DFT results

[r2SCAN+rVV10 with HSE06 band edges] BiSb7Te12 (space group C2/m), interstitial Bi (remark: further charges may be stable): transition level above valence band (+3/+2) = 0.47 eV, transition level below conduction band (+3/+2) = 0.01 eV, transition level above valence band (+2/+1) = 0.48 eV, transition level below conduction band (+2/+1) = 0.00 eV, transition level above valence band (+1/0) = 0.48 eV, transition level below conduction band (+1/0) = 0.00 eV